First-principles data

Task: estimate the PET-OMat-S (machine-learned potential) result for La3Cu3Sb4 in I-43d, cubic.
Answer: volume 24.2 Å3/atom

Task: estimate the PET-OMat-S (machine-learned potential) result for Ti3MoAl8 in Cm, monoclinic.
Answer: volume 15.7 Å3/atom

Q: What does GGA-PBEsol give for AuBi in P21/m, monoclinic?
A: The volume is 23.6 Å3/atom.

Task: estimate the EAM (force field) result for TaW6Cu in P4/mmm, tetragonal.
Answer: volume 15.9 Å3/atom

Q: What does GGA-PBEsol give for VCo7 in P-6m2 (remark: doubtful)?
A: The volume is 10.5 Å3/atom.

Task: estimate the r²SCAN result for SrPdBr6 in R-3, rhombohedral ([1-100] axis strained uniaxially by +2%).
Answer: volume 30.9 Å3/atom

Task: estimate the r²SCAN result for AgSn in R-3m, rhombohedral.
Answer: volume 21.9 Å3/atom

Task: estimate the LDA result for CaFeSn in P4/nmm (remark: doubtful: it relaxed to a cell whose proportions differ from the given one's by over 8%).
Answer: volume 20.7 Å3/atom